Task: estimate the r2SCAN result for ZrFePt2 (P4/mmm).
Answer: CIELAB lightness 80, color coordinate a* 1, color parameter b* -1 and chroma (C*_ab) 1

Task: estimate the r2SCAN result for Ag9Zn2Al (P4/mmm).
Answer: CIELAB lightness 91, color coordinate a* -2, color parameter b* 4 and chroma (C*_ab) 4

Task: estimate the r2SCAN+rVV10 result for Ca2LaCBi (P4/mmm).
Answer: CIELAB lightness 67, color coordinate a* -1, color parameter b* -3 and chroma (C*_ab) 3

Q: What does r2SCAN give for Pd2Al (Pnma)?
A: The CIELAB lightness is 82, the color coordinate a* is 0.00, the color parameter b* is 9 and the chroma (C*_ab) is 9.

Q: What does r2SCAN give for ScHf2Cu4Ge4 (Immm)?
A: The CIELAB lightness is 76, the color coordinate a* is -1, the color parameter b* is 0.00 and the chroma (C*_ab) is 1.

Task: estimate the r2SCAN result for Sc2Pd4InSn (R-3m).
Answer: CIELAB lightness 68, color coordinate a* 15, color parameter b* 6 and chroma (C*_ab) 16

Q: What does r2SCAN give for Pt7ZnSi2 (I4/mmm)?
A: The CIELAB lightness is 83, the color coordinate a* is 0.00, the color parameter b* is 4 and the chroma (C*_ab) is 4.

Task: estimate the r2SCAN result for La5InAl5 (P-6m2).
Answer: CIELAB lightness 81, color coordinate a* 0.00, color parameter b* 0.00 and chroma (C*_ab) 0.00

Q: What does r2SCAN give for LaCuZn2 (F-43m)?
A: The CIELAB lightness is 84, the color coordinate a* is 1, the color parameter b* is 11 and the chroma (C*_ab) is 11.

Task: estimate the r2SCAN result for Y2Rh2In3 (C2/m).
Answer: CIELAB lightness 73, color coordinate a* 1, color parameter b* -4 and chroma (C*_ab) 4

Q: What does r2SCAN give for Ba2PtIn2 (C2/m)?
A: The CIELAB lightness is 73, the color coordinate a* is 3, the color parameter b* is 4 and the chroma (C*_ab) is 5.

Q: What does r2SCAN give for NiRu2Al3 (P4/mmm)?
A: The CIELAB lightness is 71, the color coordinate a* is 3, the color parameter b* is 2 and the chroma (C*_ab) is 4.

Q: What does r2SCAN give for Nb6VAu (Cmmm)?
A: The CIELAB lightness is 83, the color coordinate a* is 0.00, the color parameter b* is 6 and the chroma (C*_ab) is 6.

Q: What does r2SCAN give for Li2Ca3Al (P-3m1)?
A: The CIELAB lightness is 73, the color coordinate a* is 4, the color parameter b* is -4 and the chroma (C*_ab) is 5.

Task: estimate the r2SCAN result for Ca2CuAu3Zn4 (P-4m2).
Answer: CIELAB lightness 89, color coordinate a* 0.00, color parameter b* 4 and chroma (C*_ab) 4

Q: What does r2SCAN give for Mg3GaSn2 (C2/c)?
A: The CIELAB lightness is 90, the color coordinate a* is 0.00, the color parameter b* is -2 and the chroma (C*_ab) is 2.

Q: What does r2SCAN give for Zr6NiSb2 (P-62m)?
A: The CIELAB lightness is 77, the color coordinate a* is 0.00, the color parameter b* is 5 and the chroma (C*_ab) is 5.

Q: What does r2SCAN give for Sr2Pt2Au (C2/c)?
A: The CIELAB lightness is 73, the color coordinate a* is 0.00, the color parameter b* is 3 and the chroma (C*_ab) is 3.

Task: estimate the r2SCAN result for MoCoB3 (Cmcm).
Answer: CIELAB lightness 82, color coordinate a* -2, color parameter b* 5 and chroma (C*_ab) 5

Q: What does r2SCAN+rVV10 give for Ba3Au4Bi2 (C2/m)?
A: The CIELAB lightness is 76, the color coordinate a* is -7, the color parameter b* is 10 and the chroma (C*_ab) is 12.

Q: What does r2SCAN give for LaMg2Au2Ge2 (R-3m)?
A: The CIELAB lightness is 75, the color coordinate a* is -1, the color parameter b* is -3 and the chroma (C*_ab) is 3.

Q: What does r2SCAN give for V12Ge3As (Pmmm)?
A: The CIELAB lightness is 82, the color coordinate a* is 1, the color parameter b* is 1 and the chroma (C*_ab) is 1.

Task: estimate the r2SCAN result for Hf2PdPt (Amm2).
Answer: CIELAB lightness 77, color coordinate a* 1, color parameter b* 6 and chroma (C*_ab) 6

Q: What does r2SCAN give for MnFeAl (P4/nmm)?
A: The CIELAB lightness is 79, the color coordinate a* is 2, the color parameter b* is 5 and the chroma (C*_ab) is 5.

Task: estimate the r2SCAN result for Ca3Ga3Si2 (Cmcm).
Answer: CIELAB lightness 73, color coordinate a* 1, color parameter b* -3 and chroma (C*_ab) 3

Q: What does r2SCAN give for Sc4GaAlN2 (P-6m2)?
A: The CIELAB lightness is 75, the color coordinate a* is -6, the color parameter b* is 3 and the chroma (C*_ab) is 6.

Task: estimate the r2SCAN result for Sr4Pt2Al3 (C2/m).
Answer: CIELAB lightness 79, color coordinate a* 3, color parameter b* 10 and chroma (C*_ab) 10

Q: What does r2SCAN give for Pd6BeSb2 (P-62m)?
A: The CIELAB lightness is 78, the color coordinate a* is -3, the color parameter b* is -2 and the chroma (C*_ab) is 3.

Task: estimate the r2SCAN result for Ti6GaP2 (P-62m).
Answer: CIELAB lightness 77, color coordinate a* 13, color parameter b* 4 and chroma (C*_ab) 14

Q: What does r2SCAN give for Sc2BC2 (I4/mmm)?
A: The CIELAB lightness is 68, the color coordinate a* is -5, the color parameter b* is 9 and the chroma (C*_ab) is 10.

Task: estimate the r2SCAN result for SrAu2Ga5 (C2/m).
Answer: CIELAB lightness 86, color coordinate a* -1, color parameter b* 0.00 and chroma (C*_ab) 1

Task: estimate the r2SCAN result for Sc8As3P3S (R-3m).
Answer: CIELAB lightness 68, color coordinate a* 0.00, color parameter b* 1 and chroma (C*_ab) 1